amorphous InGaZnO4 (cooled at 270 K/ps), Ga atom (bonded to 4 O at 1.77 to 1.92 Å), defect-free, quenched sample 5; HSE06 on r²SCAN geometries (remark: such values missed their lab check; a learned potential made the glass); ⁷¹Ga quadrupole coupling C_Q (eQV_zz/h): 29.5 MHz